Calculated properties

Formula	Symmetry	Functional	Minimum nearest-neighbour distance for Al [Å]
Al2SiO5	C2/c	DFT-PBEsol	1.790